Calculated properties

- O vacancy near the SiO2/Si0.75Ge0.25(110) interface, with Si0.75Ge0.25 strained to Si, distance to interface 1 = 4.3 Å, in a-SiO2, Si coordination number 2: HSE06 hybrid DFT (remark: one site in one model; shallow levels aren't counted) q (E_VBM ≤ EF ≤ E_CBM, Si0.75Ge0.25) 0.00 e